Simulation summary

Within PBEsol, TaPd2Cu (I4/mmm) is found to have a bulk elastic modulus of 226 GPa.
PdCu₂Ti₃ (P4/mmm) was studied in HSE06, where its electronic density of states near the Fermi level (within about 0.2 eV) equals 0.912 states/eV per atom.
Within PBEsol, PNO (I212121) (-2% biaxial strain in the (010) plane) is found to have a calculated energy gap of 4.91 eV.
Within PBEsol, Ag₃Cs₃As₂ (R3̄m) is found to have a C13 of 16.80 GPa, a C33 of 41.12 GPa, a C44 of 8.91 GPa, a Poisson's ratio from the Hill-averaged bulk and shear moduli of 0.335, a speed of sound (longitudinal, polycrystalline) of 2.391 km/s and a shear sound speed (polycrystalline) of 1.191 km/s.